Simulation summary

We ran DFT (r2SCAN) on YMn5Al7 (space group Cm) and found that its net magnetic moment μ is 0.00 μB/atom.